Computed values

amorphous Ga-Zn oxide (Ga:Zn = 5:1), 16 O atoms (those within 4 Å of the defect) at an O vacancy holding one H (charge -1; as H on metal; the missing O was bonded to 2 Ga and 2 Zn; nearest metals Zn at 1.6 Å, Ga at 1.8 Å, Ga at 2.1 Å, Zn at 2.2 Å and Ga at 3.2 Å) / r²SCAN (remark: not checked against measurements; a learned potential made the glass; metals trap two of the electrons; without the cell's charged background, about 0.2 eV higher per unit of positive charge) / average defect-induced change in the initial-state O 1s binding energy of the same atoms: -0.19 eV
amorphous gallium zinc oxide with an atomic Ga:Zn ratio of 1:2, 16 O atoms (those within 4 Å of the defect) at an O vacancy holding one H (charge -1; as H on metal; the missing O was bonded to 1 Ga and 3 Zn; nearest metals Ga at 1.7 Å, Zn at 1.9 Å, Zn at 2.1 Å, Zn at 2.3 Å and Ga at 3.5 Å) / r²SCAN (remark: not checked against measurements; a learned potential made the glass; metals trap two of the electrons, and in HSE06 such forms are almost never as stable as charge +1; without the cell's charged background, about 0.2 eV higher per unit of positive charge) / average defect-induced change in the initial-state O 1s binding energy of the same atoms: -0.20 eV
amorphous In-Ga-Zn oxide (In:Ga:Zn = 1:4:1), 12 O atoms (those within 4 Å of the defect) at an O vacancy holding one H (charge +1; as H on metal; the missing O was bonded to 3 Ga; nearest metals Ga at 1.7 Å, Ga at 1.9 Å, Ga at 2.4 Å, Ga at 3.6 Å and Ga at 3.8 Å) / r²SCAN (remark: not checked against measurements; a learned potential made the glass; without the cell's charged background, about 0.2 eV higher per unit of positive charge) / average defect-induced change in the initial-state O 1s binding energy of the same atoms: 0.27 eV
amorphous indium zinc oxide with an atomic In:Zn ratio of 2:1, 12 O atoms (those within 4 Å of the defect) at interstitial H (charge -1; as H on metal; nearest metals Zn at 1.7 Å, In at 1.9 Å, In at 2.7 Å, In at 3.1 Å and In at 3.2 Å) / r²SCAN (remark: not checked against measurements; a learned potential made the glass; usually not the lowest form at this charge; without the cell's charged background, about 0.2 eV higher per unit of positive charge) / average defect-induced change in the initial-state O 1s binding energy of the same atoms: -0.13 eV
amorphous indium gallium oxide with an atomic In:Ga ratio of 2:1, 12 O atoms (those within 4 Å of the defect) at an O vacancy holding one H (charge +1; as H on metal; the missing O was bonded to 2 In and 2 Ga; nearest metals Ga at 2.0 Å, In at 2.0 Å, In at 2.2 Å, Ga at 2.5 Å and Ga at 3.7 Å) / r²SCAN (remark: not checked against measurements; a learned potential made the glass; without the cell's charged background, about 0.2 eV higher per unit of positive charge) / average defect-induced change in the initial-state O 1s binding energy of the same atoms: 0.13 eV
amorphous gallium zinc oxide with an atomic Ga:Zn ratio of 1:1, 16 O atoms (those within 4 Å of the defect) at an O vacancy with one H 2.2 Å away (charge -1; as H on metal; the missing O was bonded to 1 Ga and 3 Zn; the metals nearest to the vacant site are Ga at 1.5 Å, Zn at 1.7 Å, Zn at 1.8 Å, Zn at 2.0 Å and Ga at 3.3 Å) / r²SCAN (remark: not checked against measurements; a learned potential made the glass; metals trap two of the electrons; without the cell's charged background, about 0.2 eV higher per unit of positive charge) / average defect-induced change in the initial-state O 1s binding energy of the same atoms: -0.01 eV
amorphous indium zinc oxide with an atomic In:Zn ratio of 1:2, 13 O atoms (those within 4 Å of the defect) at an O vacancy (charge +2; the missing O was bonded to 2 In and 2 Zn; nearest metals Zn at 2.2 Å, Zn at 2.7 Å, In at 2.8 Å, In at 3.0 Å and Zn at 3.1 Å) / r²SCAN (remark: not checked against measurements; a learned potential made the glass; without the cell's charged background, about 0.2 eV higher per unit of positive charge) / average defect-induced change in the initial-state O 1s binding energy of the same atoms: 0.15 eV
amorphous InGaZnO_x (In/Ga/Zn molar ratio 2/1/2), 10 O atoms (those within 4 Å of the defect) at an O vacancy (charge +2; the missing O was bonded to 2 In, 1 Ga and 1 Zn; nearest metals Ga at 2.1 Å, Zn at 2.4 Å, In at 2.4 Å, In at 2.7 Å and Ga at 3.0 Å) / r²SCAN (remark: not checked against measurements; a learned potential made the glass; includes a lasting rearrangement of the glass; without the cell's charged background, about 0.2 eV higher per unit of positive charge) / average defect-induced change in the initial-state O 1s binding energy of the same atoms: 0.24 eV
amorphous indium gallium oxide with an atomic In:Ga ratio of 1:5, 11 O atoms (those within 4 Å of the defect) at interstitial H (charge -1; as H on metal; nearest metals Ga at 1.6 Å, In at 2.1 Å, Ga at 3.0 Å, Ga at 3.0 Å and Ga at 3.3 Å) / r²SCAN (remark: not checked against measurements; a learned potential made the glass; usually not the lowest form at this charge; without the cell's charged background, about 0.2 eV higher per unit of positive charge) / average defect-induced change in the initial-state O 1s binding energy of the same atoms: -0.19 eV
amorphous gallium zinc oxide with an atomic Ga:Zn ratio of 1:5, 11 O atoms (those within 4 Å of the defect) at an O vacancy holding one H (charge +1; as H on metal; the missing O was bonded to 5 Zn; nearest metals Zn at 2.1 Å, Zn at 2.1 Å, Zn at 2.4 Å, Zn at 2.4 Å and Zn at 2.8 Å) / r²SCAN (remark: not checked against measurements; a learned potential made the glass; without the cell's charged background, about 0.2 eV higher per unit of positive charge) / average defect-induced change in the initial-state O 1s binding energy of the same atoms: 0.22 eV
amorphous InGaZnO_x (In/Ga/Zn molar ratio 3/2/1), 12 O atoms (those within 4 Å of the defect) at an O vacancy holding one H (charge -1; as H on metal; the missing O was bonded to 2 In and 2 Ga; nearest metals Ga at 1.6 Å, In at 2.1 Å, Ga at 2.2 Å, In at 2.8 Å and Zn at 3.4 Å) / r²SCAN (remark: not checked against measurements; a learned potential made the glass; it may ionize in a larger cell; metals trap two of the electrons, and in HSE06 such forms are almost never as stable as charge +1; without the cell's charged background, about 0.2 eV higher per unit of positive charge) / average defect-induced change in the initial-state O 1s binding energy of the same atoms: -0.07 eV
amorphous InGaZnO_x (In/Ga/Zn molar ratio 4/1/1), 12 O atoms (those within 4 Å of the defect) at an O vacancy (charge 0; the missing O was bonded to 3 In and 1 Zn; nearest metals In at 1.9 Å, In at 2.2 Å, Zn at 2.5 Å, In at 2.6 Å and Ga at 3.2 Å) / r²SCAN (remark: not checked against measurements; a learned potential made the glass) / average defect-induced change in the initial-state O 1s binding energy of the same atoms: 0.04 eV